First-principles data

Zr2MoMn2Fe [Cmcm]
functional: r2SCAN meta-GGA
bulk modulus: 125 GPa

Cs5Ge2TeS6 [C2/m]
functional: r2SCAN meta-GGA
bulk modulus: 11 GPa

YCoGe [P-62m]
functional: r2SCAN meta-GGA
bulk modulus: 96 GPa

Cd₄MnFe₄Al₆S₂₀ [I4̄2m, No. 121]
functional: r2SCAN meta-GGA
bulk modulus: 42 GPa